DFT results

Pb2P2O7 in P21/c, +4.5% biaxial strain in the (001) plane, other dimensions held | PBE | hole mass (harmonic mean over directions) 1.552 m_e | energy relative to the unstrained cell 9.561 meV/atom | mean in-plane stress, positive in tension 1.685 GPa
MgGeO2 in Cm | HSEsol | computed band gap 2.14 eV